Calculated properties

formula & symmetry & case & functional & remark & result \\
\hline
a-Al₂O₃ (7.2 OH/nm²) & - & reaction [C6H6N]* + MoO2Cl2 → Cl* + [C6H6N]MoO2Cl at a full inhibitor layer of aniline (bound by aniline + OH* → C6H6N* + H2O; 4.5 per nm²), lateral cell area 1.11 nm², under 10 Pa of gas & transition-state theory on r2SCAN+rVV10 & not checked against measurements; from a constrained structure, not a true saddle; one patch of a glass that a learned potential made; the constraint may raise the top; the slab has a lower form; with estimated vibrations & Arrhenius activation energy for reaction from the adsorbed state (400 °C) 1.35 eV; log10 of the frequency factor for reaction of the adsorbed molecule in s⁻¹ at 400 °C 12.4; log10 k_fwd (k_fwd in s⁻¹, adsorbed reactant) at 400 °C 2.3; log10 γ (γ = reaction probability per collision) at 400 °C -13.0 \\
amorphous SiOCN with 11% H (modelled as Si40O40N18C10H14) & - & reaction Si-O + H2O → Si-OH + H-O of one molecule with one Si-O bond, at one 1.62 Å bond picked as typical, with the attacked Si bonded to 3 O and 1 N, and the leaving O to 2 Si at an angle of 120° to the bond & r2SCAN on r2SCAN+rVV10 geometries & the same calculation in r2SCAN+rVV10 missed its lab check on reaction energies; the glass is a bond-switching model; the attacked bond doesn't fully break & Δ_rE relative to the infinitely separated molecule and glass, negative if exoergic 1.16 eV \\
interstitial O at the coherent interface of C54 TiSi2(001) with O-terminated α-quartz SiO2(0001) & - & 1 solute per 0.59 nm², 1:1 surface-cell coincidence, twist 0.1°, SiO₂ strain -2.9% and -3.4%, axes set so that a < b < c & RPBE & the same calculation in r2SCAN missed its lab check; an idealized interface, with no sites tried inside the SiO2; the fracture surfaces are metastable; the conductor would break within itself first; the bare oxygen-rich face may have a lower form & change in ideal work of separation per segregant atom, Rice-Wang thermodynamic model, segregant on the TiSi₂ fracture surface (negative if embrittling) -1.07 eV \\
ZrCu₂Zn & Fm3̄m, cubic & after r2SCAN structural relaxation & DFT-HSE06 & - & ⟨v_F⟩ 6.96 ×10⁵ m/s \\
gas-phase reaction GaF₃ + HI → GaF₂I + HF & - & - & ωB97X-D3(BJ) & - & reacting Ga-F bond length in reactant 1 1.73 angstrom; Mayer bond order in reactant 1 of the Ga–F bond involved in the reaction 1.06; Hirshfeld atomic charge on gallium in reactant 1 0.83 e; length of the reacting H–I bond in the second reactant 1.61 angstrom; BO_Mayer(H–I) of the reacting bond in reactant 2 0.99 \\
Ge dangling bond back-bonded to three Ge atoms near the GeO₂/Ge(001) interface (model 2) & - & distance from interface 1 into the Ge: 2.3 Å & DFT-HSE06 & one site in one model; one charge is only metastable; this method failed its lab check on Si and SiC & trap energy E_T − E_V for the 0/-1 transition, with respect to the a-GeO₂ valence band 3.22 eV; E_CBM(a-GeO₂) − ε(0/-1) 1.97 eV \\
HfNi₃ & P6₃/mmc, hexagonal & after r2SCAN structural relaxation & LAK & - & ⟨v_F⟩ 4.15 ×10⁵ m/s \\
an adlayer of atomic N on Si/Ti-terminated C54-TiSi2(131) (axes a < b < c) & - & 1.11 nm² cell & r2SCAN+rVV10//rev-vdW-DF2 & not checked against measurements; the surface itself rearranges & E_form per adsorbate (mean, 16.3 nm⁻², N₂(g) reference) -1.35 eV \\
W on Ru's site in amorphous Ru50Zr50 & - & mean over sites & RPBE on r2SCAN geometries & not checked against measurements; a learned potential made the glass & ΔE_sub, reference: bulk W, bulk Ru 1.29 eV \\
dissociation of PH₂* into PH* and H* on Si-terminated hexagonal MoSi₂(101̄1) & - & - & harmonic transition-state theory on rev-vdW-DF2 & this method missed its lab check on barriers; the saddle is mainly another motion than the bond's breaking & log10 of the site-normalized backward rate constant in s⁻¹ at unit coverages, 300 °C 6.4 \\
3-layer stack of BN in Ab Ca Ac stacking & - & stacking notation starts at the bottom, capitals mark anions & HSE06 on r2SCAN+rVV10 geometries & not checked against measurements & contribution of layer 2 from the bottom to the conduction band minimum 48 %; contribution of layer 3 from the bottom to the conduction band minimum 23 % \\
4H-SiC & - & Cl_C–Hᵢ center, 4H polytype, charge -1, spin 1/2, on the hexagonal site of C, about C1 symmetry, nucleus: Si with 3 C at 1.83 to 1.84 Å, 1 Cl at 2.47 Å and 2 Si at 2.64 Å, with the most spin & DD-PBE0 on HSE06 geometries & - & atomic spin population (Voronoi partitioning) 0.294 electrons \\
Al & Fm-3m & free-standing 0.69 nm thick (111) film, 3 atomic layers, with 7.3 N atoms/nm² adsorbed in an ordered layer on the top face, 300 K, current along [10-1], by projection on atomic spheres & DFT-r2SCAN & - & G_ads/G_total (ballistic, adsorbed N) 12.4 %; G_layer/G_total (ballistic, layer 1 from the top) 15.4 %; G_layer/G_total (ballistic, layer 2 from the top) 33.3 %; G_layer/G_total (ballistic, layer 3 from the top) 38.8 % \\
α-cristobalite SiO2(101) with 4.9 single silanols per nm² & - & reaction O-H* + InCl3 → O-InCl2* + HCl (first ligand exchange), 1.63 nm² cell & r2SCAN+rVV10 & - & saddle-point distance R(H···Cl) of the bond formed in the reaction 1.37 angstrom; saddle-point distance R(In···O) of the bond formed in the reaction 2.06 angstrom; saddle-point distance R(O···H) of the bond broken in the reaction 1.50 angstrom; saddle-point distance R(In···Cl) of the bond broken in the reaction 3.11 angstrom \\
gaseous CHCl=CHCl & - & name: (Z)-1,2-dichloroethylene & ωB97M-V//ωB97X-D3(BJ) & the ion is twisted about the double bond & adiabatic ionisation energy 9.37 eV \\
BaPtSn₃ & I4mm, tetragonal & after r2SCAN structural relaxation & DFT-HSE06 & - & ⟨v_F⟩ 8.54 ×10⁵ m/s \\
subsurface B_i in Cu(111) & - & 2.0 B atoms/nm², lowest-energy site 2.15–4.3 Å below the surface & rev-vdW-DF2 & - & height of the boron atom over the uppermost atoms of the pristine surface -3.04 angstrom; B–Cu nearest-neighbour distance 1.96 angstrom; net charge on boron (Bader partitioning) -0.14 e \\
a C dangling bond (backed by three C, a C on a Si site of the top layer) near the interface of SiO2 on the polar faces of 4H-SiC (model 4) & - & 0.9 Å into the 4H-SiC from interface 1, the Si face, (0001), of 4H-SiC against SiO2, total charge 0, reaction: C-H → bare C + H on a nearby anion & HISS + transition-state theory with a kT/h prefactor & one path at one site in one model; the same calculation in HSE06 missed its lab check & log10 of the zero-point-energy-corrected forward reaction frequency in Hz (s⁻¹) at 125 °C -41.0; log10 of the zero-point-energy-corrected forward reaction frequency in Hz (s⁻¹) at 400 °C -18.7 \\
the gas-phase insertion TaCl5 + SiCl2 → Ta(SiCl3)Cl4 & - & - & ωB97X-D3(BJ) & - & Δ_rS(298 K, 1 bar) -171.2 J/(mol K); reaction zero-point energy change ΔE_ZPE 6.4 kJ/mol \\
the gas-phase reaction PtI2 → PtI + I & - & - & PBE0-D3(BJ) & not checked against measurements; spin-orbit coupling is treated only roughly & reaction enthalpy at 298 K 245.4 kJ/mol; ΔS_rxn (298 K, 1 bar) 137 J/(mol K) \\
TaN & P-6m2 & WC-type structure, under a constant hydrostatic pressure of 8 GPa, in tension along [0001], other stresses relaxed, stress and strain counted from the hydrostatic state & DFT-r2SCAN & - & ΔV/V_0 at 15% tensile strain 10.8 % \\
carbon-depositing step CH₃C* → CH₃* + C* on silicon-terminated NiSi₂(111) & - & - & harmonic transition-state theory on r2SCAN+rVV10//rev-vdW-DF2 & the same calculation in rev-vdW-DF2 missed its lab check on barriers; a stray imaginary mode, so a lower structure may lie near & log10 of the rate constant of the forward reaction in s⁻¹ at 200 °C -10.5; log10 of the rate constant of the forward reaction in s⁻¹ at 300 °C -6.2; log10 of the rate constant of the forward reaction in s⁻¹ at 400 °C -3.2; log10 of the site-normalized backward rate constant in s⁻¹ at unit coverages, 300 °C -3.0 \\
short-circuited Al(111)/wurtzite Al₀.₆₇Sc₀.₃₃N(0001)/Al(111) capacitor & - & 8 cation planes thick, ordered alloy with zigzag chains of the rarer cation, fcc Al strained to fit the film, abrupt single-domain model, with 1/3 O added for each outermost cation at its top interface, polarized away from the top interface, at the interface that the polarization points toward & r2SCAN+rVV10 & not checked against measurements; an electrode reconstructed & areal density of Al(film)–Al(electrode) contacts 3.6 per nm²; length of the closest film–electrode Al···Al contact 2.80 angstrom; mean Al–Al contact length across the film/electrode interface 2.80 angstrom; areal density of contacts between scandium in the film and aluminum in the electrode 10.9 per nm²; shortest Sc(film)–Al(electrode) distance 3.15 angstrom; average Sc(film)–Al(electrode) contact distance 3.15 angstrom \\
gas-phase reaction BiH2(OSiMe3) → BiH + SiMe3(OH) & - & - & transition-state theory on r2SCAN-D4//PBE0-D3(BJ) & not checked against measurements; the products need a change of spin & log10 k∞ (s⁻¹) at 200 °C -3.5; log10 k∞ (s⁻¹) at 300 °C -0.5; log10 k∞ (s⁻¹) at 400 °C 1.5 \\
gaseous RhCp(CO)2 & - & name: dicarbonyl(cyclopentadienyl)rhodium & binary-encounter-Bethe (BEB) theory on Hartree-Fock orbitals with an ωB97M-V threshold & not checked against measurements; Hartree-Fock's electronic state may differ from DFT's & electron collisional ionisation rate coefficient in a Maxwellian plasma with kT_e = 2 eV 7.7e-16 m³/s; electron collisional ionisation rate coefficient in a Maxwellian plasma with kT_e = 3 eV 4.7e-15 m³/s; electron collisional ionisation rate coefficient in a Maxwellian plasma with kT_e = 5 eV 2.7e-14 m³/s; electron collisional ionisation rate coefficient in a Maxwellian plasma with kT_e = 10 eV 1.3e-13 m³/s \\
C₆H₁₆NO₃⁺ = C₆H₁₅NO₃ + H⁺ in aqueous solution & - & ligand, in any protonation state: triethanolamine & ωB97M-V/SMD//B3LYP-D4 with no outer waters and a literature proton hydration energy & this method missed its lab check; the method's mean absolute error on like measurements is 3.0 log units & acidity constant pK_a at 25 °C 8.7; standard Gibbs energy of reaction (Δ_rG°) at 25 °C 49.5 kJ/mol \\
N-for-O substitution in amorphous In-Zn oxide with 5 In to every 1 Zn & - & O site, d(In–O) = 2.04, 2.11, 2.15 Å in the defect-free cell & HSE06 (relaxed in HSE06) & a learned potential made the glass; not checked against measurements, and a related check on crystals missed; one site in one model & donor level (+1/0) below E_c 0.91 eV; acceptor level (0/-1) below E_c 0.30 eV; transition level (+1/-1) above E_v 1.22 eV; donor level (+1/0) above E_v 0.92 eV; acceptor level (0/-1) above E_v 1.53 eV \\
wurtzite ZnO & P6₃mc, hexagonal & Fe_Zn, isotropic average, defect density 1e20 cm-3, +1 charge state, 5 unpaired spins, electron-phonon scattering not included & HSE06 (partly with r2SCAN force constants) + T-matrix and Boltzmann transport & the same calculation in r2SCAN missed its lab check on dopants that give free carriers; leaves out scattering by the defect's spin or reorientation & κ_L (300 K, defect mass perturbation only) 53.8 W/m-K \\
InMe3 adsorbed on Si0.5Ge0.5(100)-(2×1), with one Cl on each dimer atom & - & coverage 0.82 per nm², reacted: split into InCH3Cl (with Cl from the surface, on Si) and C2H6 (unbound), 2 In-C bonds opened and 1 C-C bond formed & r2SCAN+rVV10 & not checked against measurements; one random arrangement of the alloy; other products may be lower & adsorption energy of the reacted state relative to the gas-phase molecule (negative if exothermic) -1.83 eV \\
clean Ru(0001) & - & triethylaluminium adsorbed on a full inhibitor layer of aniline (bound by aniline → C6H6N* + ½ H2; 1.9 per nm²), slab cell with a surface area of 1.57 nm² & r2SCAN+rVV10 & - & shortest Al–N distance between the molecule and an inhibitor (Al in the molecule, N in the inhibitor) 1.99 angstrom; Δz of the precursor's Al from the undisturbed layer's top heavy atom, positive above it 1.6 angstrom; net Bader charge of the adsorbed molecule 0.03 e \\
Ge(100)-(2×1) with one SH and one H coadsorbed on each dimer in a non-alternating arrangement along the row & - & surface S atom (bonded to Ge, and to Si of the adsorbate; accepting an H bond from S; 0.1 Å below the adsorbate-free surface's top heavy atom) beside the adsorbed product of the step S-H* + SiMe3(NMe2) → S-SiMe3* + HNMe2, coverage 0.78 × 10¹⁴ cm⁻² & PBEsol ΔSCF on r2SCAN+rVV10 geometries & its lab check passed, but had no case like this; the product may have lower forms & binding energy E_b of the sulfur 2p3/2 level with respect to the vacuum level of the surface without adsorbates (calibrated to one measured line) 166.59 eV \\
CdTe & F4̄3m, cubic & intrinsic Frank partial, b = 1/3⟨111⟩, line direction ⟨110⟩, stacking fault on (111), lowest-energy core structure found, dislocation dipole array with core separation 22 Å & DFT-r2SCAN & not checked against measurements & shortest Cd–Te bond at the Te dislocation core 2.70 angstrom; length of the most extended cadmium–tellurium bond at the tellurium core 3.32 angstrom; minimum Te-Te bond length at the Te core 2.78 angstrom; max. Te-Te bond length, Te core 2.83 angstrom \\